crystal, symmetry, system, method, ionization potential [eV]
monoclinic BaLaAgS3, P21/m, "(010) surface, 4.2 Å film", HSE, 4.88